According to DFT (PBEsol), Ti-doped t-HfO₂ (P42/nmc, 12.5% Ti on cation sites) (on a (001) polar-phase template at +2% epitaxial strain, in its own energetically favored orientation, one Hf₂₈Ti₄O₆₄ quasirandom configuration) (remark: not checked against measurements; the tetragonal cell is distorted, and is tetragonal only on average) has a one third of the trace of the optical dielectric tensor of 5.22. According to r²SCAN+rVV10//rev-vdW-DF2, POF3 adsorbed on Rh(111) (remark: the same calculation in rev-vdW-DF2 missed its lab check on binding energies; some starts fell apart, so it may be short-lived; the slab's lower magnetic state isn't used) has a ΔG of adsorption at 200 °C and a pressure of 10 Pa, harmonic adsorbate model of 0.55 eV, a ΔG of adsorption at 300 °C and a pressure of 10 Pa, harmonic adsorbate model of 0.80 eV and a ΔG of adsorption at 400 °C and a pressure of 10 Pa, harmonic adsorbate model of 1.05 eV. According to DFT (PBEsol), Ge-doped rutile TiO₂ (1 Ge replacing Ti in 8 formula units) (stress-free, space group C2/m, the ideal rutile cell's axes a ≤ b) (remark: not checked against measurements) has a cell parameter a of 4.576 angstrom, a b-axis lattice constant of 4.576 angstrom, a unit-cell edge length c of 2.936 angstrom, a cell volume per formula unit of 30.74 Å³ and a maximum deviation of the cell angles from 90° of 0.3 °. According to r2SCAN meta-GGA, N at an interstitial site (Nᵢ) in molybdenum (lowest-energy structure on the migration pathway) (remark: the same calculation in PBEsol missed its lab check) has a relaxation volume of 7.9 Å³. At the optB88-vdW//rev-vdW-DF2 level, Al(CH₃)₂ClI* → Al(CH₃)ClI* + CH₃* on Al/Sc-terminated Al₃Sc(111) (remark: this method puts whole depositions too far uphill) shows a ΔE_rxn (species adsorbed separately) of -0.30 eV. According to r²SCAN ΔSCF on r²SCAN+rVV10 geometries, an O atom (bonded to C, and to Si of the surface; accepting an H bond from O) of intact adsorbed acetylacetone (enol) on bare NiSi(010), in the setting Pnma, whose b is the shortest axis (coverage 0.89 per nm²) (remark: not checked against measurements; the thin slab distorts; the surface is metastable, as it has a lower form) has a core-level O 1s binding-energy shift (relative to O bonded to C in gaseous Hacac, after adding the adsorbate-free surface's work function) of -0.10 eV, an initial-state part of the O 1s shift (relative to O bonded to C in gaseous Hacac, after adding the adsorbate-free surface's work function) of 2.32 eV and a final-state (screening) part of the O 1s shift (relative to O bonded to C in gaseous Hacac, after adding the adsorbate-free surface's work function) of -2.42 eV. According to r²SCAN + transition-state theory with r²SCAN vibrations, titanium disilicide (space group Cmcm, No. 63) (Ti-rich by 0.2 at.%) (remark: this method missed its lab check on diffusion in compounds; leaves out a mechanism that could be faster; a lower path may exist) has an activation energy for net-transport (non-tracer) diffusion of Si along the c axis at 300 °C of 0.34 eV, a log₁₀ of the c-axis Si diffusivity for net mass transport (not the tracer diffusivity) in cm²/s at 100 °C of -9.3, a log₁₀ of the c-axis Si diffusivity for net mass transport (not the tracer diffusivity) in cm²/s at 300 °C of -7.5, a log₁₀ of the c-axis Si diffusivity for net mass transport (not the tracer diffusivity) in cm²/s at 400 °C of -7.1, a D_0 of Si for net transport (not tracer), ∥ c of 3e-05 cm²/s and an activation volume for net-transport (non-tracer) diffusion of Si along the c axis of 0.43 atomic volumes. At the rev-vdW-DF2//r²SCAN+rVV10 level, the reaction Mo(C6H6)2 → Mo(C6H6)* + C6H6 on hydroxylated monoclinic ZrO₂ (1̄11) surface with a bridging OH density of 4.5 nm⁻² (1.33 nm² periodic slab model) (remark: r2SCAN+rVV10 missed its lab check on barriers; a lower path may exist; a structure isn't fully relaxed; from a constrained structure, not a true saddle) shows an E_TS − E(separated reactants) of 1.44 eV. At the r2SCAN meta-GGA level, indium phosphide (space group F4̄3m, No. 216) ([110] tensile deformation with full transverse and shear relaxation) shows a σ_true (tension, ε = 1%) of 0.92 GPa, a σ_true (tension, ε = 2.5%) of 2.20 GPa, a σ_true (tension, ε = 5%) of 4.17 GPa, a σ_true (tension, ε = 7.5%) of 5.91 GPa, a σ_true (tension, ε = 10%) of 7.40 GPa and a σ_true (tension, ε = 12.5%) of 8.64 GPa. According to PBE0-D3(BJ)//ωB97X-D3(BJ), the gas-phase ion-pair formation e⁻ + AlH(SiMe3) → AlH⁻ + SiMe3⁺ + e⁻ (remark: not checked against measurements) has a thermodynamic threshold energy at 0 K of 7.55 eV. At the CCSD(T)//ωB97X-D3(BJ) level, the gas-phase dissociative electron attachment e⁻ + ZnH(iPr) → Zn(iPr) + H⁻ (remark: not checked against measurements) shows a thermodynamic threshold energy at 0 K of 2.55 eV. At the r²SCAN+rVV10 level, a polar o-phase (Pca21) Hf₀.₅Zr₀.₅O₂ (001) layer between two grounded Ni (001) contacts (8 cation planes thick, ordered alloy, fcc Ni strained to fit the film, abrupt single-domain model, polarization counted from cubic fluorite, at the interface that the polarization points away from) (remark: not checked against measurements) shows a 2D density of O(film)···Ni(electrode) close contacts of 15.1 per nm², a shortest distance from a film oxygen atom to an electrode nickel atom of 1.87 angstrom, a mean contact distance between the film's oxygen and the electrode's nickel atoms of 1.96 angstrom, a 2D density of Hf(film)···Ni(electrode) close contacts of 9.5 per nm², a shortest distance from a film hafnium atom to an electrode nickel atom of 2.75 angstrom and a mean contact distance between the film's hafnium and the electrode's nickel atoms of 3.15 angstrom.